Simulation summary

MgLiVO4 [Cmcm] by DFT-PBEsol → E_form -2.57 eV per atom
LiInS2 [P-3m1] by SCAN0 → calculated bandgap 3.86 eV [experimental value: LiInS2 (orthorhombic, Pna21): band gap 3.57 eV]
CoGa2Se4 [I-42m] by PBEsol0 (remark: doubtful: the step to a band edge, which was taken from another method's bands, may not hold here) → calculated bandgap 2.80 eV
silver, uniaxial [111] strain of +1.6%, laterally clamped by DFT-PBEsol → phonon-induced electrical resistivity parallel to the basal plane at 300 K 1.722 μΩ cm, phonon-limited resistivity along the c axis at 300 K 1.775 μΩ cm, total EPC strength λ 0.131, electronic mean free path ℓ at 300 K 50.12 nm [experimental value: unstrained Ag (Fm-3m): resistivity 1.6 μΩ cm (300 K), resistivity 1.59 μΩ cm (DC), electron–phonon coupling constant 0.1 (empirical, from tunnelling, Tc and specific heat)]